DFT results

Within DFT-PBEsol, monoclinic GdGa2AlO6 (Cm) is found to have a mean bond length between the Gd site and its 6 nearest neighbours of 2.295 angstrom.
monoclinic LaGdCu2O4 (C2/m) was studied in DFT-PBE, where its mean bond length between the Gd site and its 6 nearest neighbours equals 2.354 angstrom.
monoclinic GdInGa2O6 (Cm) was studied in DFT-PBE, where its mean bond length between the Gd site and its 6 nearest neighbours equals 2.326 angstrom.